orthorhombic STi2 [Pnnm] | r2SCAN | average volume of titanium atoms by Bader partitioning 12.4 Å^3 | average volume of sulfur atoms by Bader partitioning 18.9 Å^3
Mn2PtAuSb2 [R3m] | r2SCAN | average volume of manganese atoms by Bader partitioning 13.6 Å^3 | average volume of platinum atoms by Bader partitioning 24.3 Å^3 | average volume of gold atoms by Bader partitioning 24.8 Å^3 | average volume of antimony atoms by Bader partitioning 24.9 Å^3
NaFe2O3 [P21/m] | r2SCAN+U | average volume of sodium atoms by Bader partitioning 7.6 Å^3 | average volume of iron atoms by Bader partitioning 8.6 Å^3 | average volume of oxygen atoms by Bader partitioning 12.8 Å^3
Pd2Al [Pnma] | r2SCAN | average volume of palladium atoms by Bader partitioning 18.4 Å^3 | average volume of aluminum atoms by Bader partitioning 6.1 Å^3